Compound	Symmetry	System	Theory	Remark	Result
peroxide defect (q = +2) formed by hole self-trapping in amorphous In-Ga oxide with In:Ga = 1:1	-	within a few Å of an O atom contributing to the VBM, initially threefold coordinated by In (2.04, 2.10, 2.11 Å), electron chemical potential at the CBM, perfect film as reference	r²SCAN	a learned potential made the glass; not checked against measurements, and a related check on crystals missed; one site in one model	E_form, charge state +2 2.79 eV
SiMe3(NHSiMe3) adsorbed on bare AlN(10-10)	-	coverage 0.59 per nm², intact	r2SCAN+rVV10	at best metastable, as a reacted form is lower in r2SCAN+rVV10	surface deformation energy 0.37 eV; ΔE_def of the adsorbate 0.81 eV; interaction energy of the strained adsorbate and surface in the distortion/interaction analysis -3.35 eV; dispersion component of the adsorption energy from the nonlocal correlation functional -0.70 eV
H_i defect in amorphous In-Ga-Zn oxide, cation ratio In:Ga:Zn = 1:2:1	-	averaged over samples, EF at the CBM, relative to ½H2	HISS	a learned potential made the glass; the activation energy is too high, to judge by measurements	combined formation (lowest) and long-range migration energy, E_f + Eb, in the +1 charge state 0.88 eV
WHF⁻ + H dissociation channel of electron attachment to an isolated WH2F molecule	-	-	ωB97M-V//ωB97X-D3(BJ)	not checked against measurements; a ground state's spin is unsure	thermodynamic energy threshold E_thr at 0 K 1.82 eV
otherwise bare TiN(100) surface with adsorbed acetylacetone enol	-	coverage 0.86 × 10¹⁴ cm⁻², molecular state	rev-vdW-DF2	the same calculation in r2SCAN+rVV10 missed its lab check	adsorbate binding energy Eb (more negative = stronger binding) -1.70 eV
(001)-oriented polar orthorhombic Hf0.5Zr0.5O2 (space group Pca2_1) between short-circuited titanium-terminated TiN(111) electrodes	-	8 cation planes thick, ordered alloy, rock-salt TiN strained to fit the film, abrupt single-domain model, polarization counted from cubic fluorite, polarized from bottom to top, with one O vacancy between cation planes 3 and 4 from the bottom, on a site that is threefold in the bulk, one per 79 Å², neutral cell	PBEsol on r2SCAN+rVV10 geometries	not checked against measurements; the film became distorted at an interface	VFE (uncorrected, relative to O2 at 0 K) 6.31 eV
the gas-phase dissociative electron attachment e⁻ + PtCp(OH) → PtCp + OH⁻	-	-	B2GP-PLYP-D3(BJ)//ωB97X-D3(BJ)	not checked against measurements	thermodynamic energy threshold E_thr at 0 K 2.18 eV
gas-phase dissociative electron attachment e⁻ + MoMe(CO)3 → MoMe(CO)2⁻ + CO	-	-	B2GP-PLYP-D3(BJ)//ωB97X-D3(BJ)	not checked against measurements; a ground state's spin is unsure	thermodynamic energy threshold E_thr at 0 K 0.11 eV
gaseous Ga(hfac)	-	name: (hexafluoroacetylacetonato)gallium	ωB97M-V without VV10//ωB97X-D3(BJ)	not checked against measurements	static electronic polarizability (αxx + αyy + αzz)/3 15.8 Å3
amorphous Si3N4, surface groups: 4.3 NH2/nm² + 4.3 NH/nm²	-	HfCl4 adsorbed, surface cell area 1.16 nm²	transition-state theory on rev-vdW-DF2//r2SCAN+rVV10	not checked against measurements; one patch of a glass that a learned potential made; the slab has a lower form	Arrhenius activation energy for molecular desorption (250 °C) 1.73 eV; base-10 logarithm of the rate constant for desorption of the intact molecule in s⁻¹ at 150 °C -2.8; base-10 logarithm of the rate constant for desorption of the intact molecule in s⁻¹ at 250 °C 1.1; base-10 logarithm of the rate constant for desorption of the intact molecule in s⁻¹ at 350 °C 3.8; base-10 logarithm of the rate constant for desorption of the intact molecule in s⁻¹ at 450 °C 5.7
lone Al adatom on an Si-doped Al(111) surface (1/4 of top-layer sites substituted)	-	-	RPBE	not checked against measurements; the added element's arrangement is assumed	Ed (hopping, easiest direction) 0.263 eV; adatom–surface atom exchange barrier, Eex 0.375 eV
one Ru atom filling a single Co vacancy 3.8 Å beneath the Co/Si-terminated (110) facet of CoSi2	-	-	rev-vdW-DF2	this method missed its lab check on pure metals	substitution energy of Ru for Co relative to solid Ru and ferromagnetic bulk Co 0.86 eV
a shorted capacitor of polar (Pca21) Hf0.5Zr0.5O2 (111) between Ru(0001) electrodes	-	6 cation planes thick, ordered alloy, hcp Ru strained to fit the film, abrupt single-domain model, polarization counted from cubic fluorite, with 1/2 O removed and 1/2 N added for each outermost cation at its top interface, polarized away from the top interface, at the interface that the polarization points toward	r2SCAN+rVV10	not checked against measurements	area-normalised count of contacts from film oxygen to electrode ruthenium 6.6 per nm²; shortest O(film)–Ru(electrode) distance 2.04 Å; mean contact distance between the film's oxygen and the electrode's ruthenium atoms 2.09 Å; area-normalised count of contacts from film zirconium to electrode ruthenium 17.7 per nm²; shortest Zr(film)–Ru(electrode) distance 2.95 Å; mean contact distance between the film's zirconium and the electrode's ruthenium atoms 3.40 Å
the gas-phase ligand exchange Si(CH3)3(N(CH3)2) + SiH2Cl2 → SiCl(CH3)2(N(CH3)2) + SiH2ClCH3	-	-	transition-state theory with Eckart tunneling on r2SCAN-D4//ωB97X-D3(BJ)	not checked against measurements	log10 k_HPL at 100 °C (k in cm³/molecule/s) -41.6; log10 k_HPL at 200 °C (k in cm³/molecule/s) -36.1; log10 k_HPL at 300 °C (k in cm³/molecule/s) -32.5; log10 k_HPL at 400 °C (k in cm³/molecule/s) -30.0
bare Ru(0001)	-	Hf atom (bonded to 4 I, and to 3 Ru of the surface) of intact adsorbed HfI4, coverage 0.99 per nm²	PBEsol ΔSCF on r2SCAN+rVV10 geometries	its lab check passed, but had no case like this; partly dissociated, with a bond stretched by over 18%; its calibration, in a metal, may not carry over; less sure for a transition metal in a compound	BE(Hf 4f7/2) relative to the Fermi edge with single-line experimental calibration 15.00 eV
quartz (silicon(IV) oxide)	P3221	chromium atom occupying a silicon lattice site, charge +1, spin 1/2, about C2 symmetry, nucleus: Si with 4 O at 1.59 to 1.69 Å, 3.15 Å from the atom with the most spin, mean of 2 alike	DD-PBE0 on HSE06 geometries	-	atomic spin population (Voronoi partitioning) 0.003 electrons
the second transition state in the aqueous cleavage of the Ge-Si bond of Ge(GeH3)2(OH)-SiH3 (a cluster model of SiGe) by HF2⁻	-	3 further explicit waters, etchant at 1 mol/L, direct path with no adduct; at this point: H transfer	B3LYP-D4/C-PCM	-	Ge–Si distance to the leaving group 4.008 Å; magnitude of the imaginary wavenumber 362 cm⁻¹
a-InGaZnO (In:Ga:Zn = 2:1:1)	-	O atom (bonded to 3 In and 1 Zn at 1.94 to 2.19 Å), quenched structure 2, no defects	r2SCAN with semicore states	such values missed their lab check; a learned potential made the glass	C_Q (e²qQ/h) of ¹⁷O -1.64 MHz
In-Zn-O in the amorphous phase (In:Zn at. ratio 5:1)	-	Zn atom (neighbours O at 1.93, 1.94, 2.02 and 2.04 Å; nearest metal In at 3.08 Å), quenched structure 1, no defects	HSE06 ΔSCF on r2SCAN geometries	not checked against measurements; a learned potential made the glass	ΔEB(Zn 2p) with respect to the pristine-film Zn average 0.16 eV
the aqueous cleavage of the Si-N bond of Si(NH2)3-NHSi(OH)3 (a cluster model of silicon nitride) by water (helped by H3PO4)	-	3 further explicit waters, etchant at 1 mol/L, associative path	ωB97M-V/C-PCM//B3LYP-D4	this method missed its lab check	Gibbs free energy of intermediate 7 (adduct) relative to the separated reactants at 25 °C -67.5 kJ/mol; Gibbs energy of the eighth transition state relative to the separated reactants (H transfer, 25 °C) -30.7 kJ/mol; Gibbs energy of the eighth intermediate relative to the separated reactants (adduct, 25 °C) -30.3 kJ/mol; Gibbs energy of the ninth transition state relative to the separated reactants (H transfer, 25 °C) -14.5 kJ/mol; Gibbs energy of the ninth intermediate relative to the separated reactants (adduct, 25 °C) -26.0 kJ/mol; Gibbs energy of the tenth transition state relative to the separated reactants (Si-N breaks, 25 °C) -11.6 kJ/mol
Co atom inserted into amorphous SiOCN containing 11% H	-	in the +1 charge state, mean over the most stable site of each cell	r²SCAN	the glass is a bond-switching model	Bader effective charge of Co, positive for electron loss 0.71 e; total spin magnetic moment 2 μ_B
amorphous InGaZnO4	-	O atom (neighbours Ga at 1.85 Å (which has 3 O), Zn at 2.01 Å (4 O), Zn at 2.04 Å (4 O), Zn at 2.12 Å (5 O); 3.21 Å from the defect) at an O vacancy (charge +1; the missing O was bonded to 2 In, 1 Ga and 1 Zn; nearest metals Ga at 1.7 Å, In at 2.4 Å, Zn at 2.6 Å, In at 2.8 Å and Zn at 3.2 Å)	LAK on r2SCAN geometries	not checked against measurements; a learned potential made the glass; this form is never the stable one in HSE06	¹⁷O isotropic hyperfine coupling constant -47.5 MHz; principal value of A(¹⁷O) with the smallest magnitude -38.7 MHz; ¹⁷O hyperfine tensor eigenvalue of second-largest magnitude -38.9 MHz; ¹⁷O hyperfine principal value (largest in magnitude) -65.0 MHz
wurtzite Ga0.75Sc0.25N doped with 33.3% Al on the cation sites	-	fully relaxed, single Ga20Al16Sc12N48 SQS	r2SCAN+rVV10	-	average Bader charge of Ga 1.64 e; average Bader charge of Al 2.49 e; average Bader charge of Sc 1.89 e; average Bader charge of N -1.99 e
interstitial O at the metastable form of the Σ5 (310)[001] symmetric tilt grain boundary in θ-CuAl2	-	areal solute density 1/0.91 nm⁻²	r²SCAN	not checked against measurements; a lower structure may exist	change in ideal work of separation per segregant atom, Rice-Wang thermodynamic model, segregant at its most favourable site on either fracture surface (negative if embrittling) 0.10 eV; ΔW_sep per unit area with the solute on its preferred fracture surface, at the most stable site 0.02 J/m2; FS segregation energy of the solute from an interstitial site in bulk CuAl2, minimum-energy site on either fracture surface (negative = bound) -0.25 eV